Simulation summary

m-ZrO<sub>2</sub>, technetium-on-zirconium substitution, charge 0, spin 3/2, about C1 symmetry, nucleus: O with 1 Tc at 2.12 Å and 3 Zr at 2.16 to 2.29 Å, 2.12 Å from the atom with the most spin by HSE -> net p spin on the atom (in its PAW sphere) 0.027 electrons
corundum (Al<sub>2</sub>O<sub>3</sub>), missing aluminum atom neighboring a hafnium-on-aluminum substitution, charge -1, spin 1/2, about C1 symmetry, nucleus: O with 3 Al at 1.87 to 1.99 Å, with the most spin by HSE -> net p spin on the atom (in its PAW sphere) 0.656 electrons
monoclinic HfO2 [P21/c], interstitial Ir, charge 0, spin 1/2, about C1 symmetry, nucleus: O with 1 Ir at 2.07 Å and 3 Hf at 2.15 to 2.20 Å, 2.07 Å from the atom with the most spin by HSE (remark: this charge is never the stable one) -> net p spin on the atom (in its PAW sphere) -0.002 electrons